Calculated properties

* LaAgOTe (space group P4/nmm, no. 129): an optimally tuned hybrid (PBE-based) tuned fraction of short-range exact exchange 28.6 %, Wannier spread Ω of the orbital used for tuning 3.30 Å²
* AgGa2AsP4 (space group I-42m): an optimally tuned hybrid (PBE-based) tuned fraction of short-range exact exchange 18.7 %, Wannier spread Ω of the orbital used for tuning 2.32 Å²
* Pd2SeI2 (space group P41212, no. 92): an optimally tuned hybrid (PBE-based) tuned fraction of short-range exact exchange 39.4 %, Wannier spread Ω of the orbital used for tuning 2.30 Å²
* Sb(BO3)(TeO3) (space group P31c, no. 159): an optimally tuned hybrid (PBE-based) tuned fraction of short-range exact exchange 26.1 %, Wannier spread Ω of the orbital used for tuning 0.87 Å²
* Cd4TeSeS2 (space group I-42m, no. 121): an optimally tuned hybrid (PBE-based) tuned fraction of short-range exact exchange 35.4 %, Wannier spread Ω of the orbital used for tuning 3.45 Å²
* Cd2PI (space group I-42d, no. 122): an optimally tuned hybrid (PBE-based) tuned fraction of short-range exact exchange 25.6 %, Wannier spread Ω of the orbital used for tuning 3.68 Å²
* SrCdO2 (space group R-3m, no. 166): an optimally tuned hybrid (PBE-based) tuned fraction of short-range exact exchange 21.2 %, Wannier spread Ω of the orbital used for tuning 1.65 Å²
* Cs4HgCdSn2 (space group P42/m, no. 84): an optimally tuned hybrid (PBE-based) tuned fraction of short-range exact exchange 15.2 %, Wannier spread Ω of the orbital used for tuning 7.56 Å²
* Tl2Hg4AlBr3Cl6 (space group P1, no. 1): an optimally tuned hybrid (PBE-based) tuned fraction of short-range exact exchange 39.4 %, Wannier spread Ω of the orbital used for tuning 1.90 Å²
* ZnBeTe2 (space group P-4m2, no. 115): an optimally tuned hybrid (PBE-based) tuned fraction of short-range exact exchange 34.4 %, Wannier spread Ω of the orbital used for tuning 3.24 Å²
* CaZnO2 (space group R-3m): an optimally tuned hybrid (PBE-based) tuned fraction of short-range exact exchange 28.0 %, Wannier spread Ω of the orbital used for tuning 1.21 Å²
* zincblende beryllium selenide: an optimally tuned hybrid (PBE-based) tuned fraction of short-range exact exchange 37.3 %, Wannier spread Ω of the orbital used for tuning 2.15 Å²
* GaSeCl (space group P-3m1): an optimally tuned hybrid (PBE-based) tuned fraction of short-range exact exchange 44.5 %, Wannier spread Ω of the orbital used for tuning 1.37 Å²
* K3TaNb2(BO3)6 (space group P-1, no. 2): an optimally tuned hybrid (PBE-based) tuned fraction of short-range exact exchange 29.5 %, Wannier spread Ω of the orbital used for tuning 1.00 Å²
* BiHfVO6 (space group P21212): an optimally tuned hybrid (PBE-based) tuned fraction of short-range exact exchange 24.2 %, Wannier spread Ω of the orbital used for tuning 1.11 Å²
* LuCuZn2Te4 (space group R3m): an optimally tuned hybrid (PBE-based) tuned fraction of short-range exact exchange 37.3 %, Wannier spread Ω of the orbital used for tuning 3.25 Å²